## pseudomorphically strained Os thin film on an adsorbate-free cubic TaN(100) substrate
r²SCAN+rVV10 results
remark: this method missed its lab check on wetting; depends on the slab's thickness, as the crystal is unstable; includes a change of the substrate itself; a soft, vacancy-free slab, unlike the real crystal
ΔE per atom for adding monolayer 2 from unstrained bulk metal: 0.68 eV